With DFT-r2SCAN, we obtain for GaK₂F₅ (space group #123) an atomic volume of 16.8 Å³/atom.

With DFT-PBEsol, we obtain for AuV (space group #129) (P = 4 GPa) a lowest zone-centre optic mode frequency (negative when imaginary) of 103.3 cm^-1.

With r2SCAN+D4, we obtain for Cd₂ZnBeSe₄ (space group #111) a hole eff. mass (directional harmonic avg.) of 0.332 mₑ and a max. Γ phonon freq. (computed cell) of 429.2 cm^-1.

Calculations on LiNa₃Se₂ (space group #115) with DFT-PBEsol yield a lowest zone-centre optic mode frequency (negative when imaginary) of 80.96 cm^-1, an average electronic part of the relative permittivity of 4.054, a n_avg (long-wavelength limit, mean over directions) of 2.014 and an optical birefringence (extraordinary minus ordinary) of -0.001.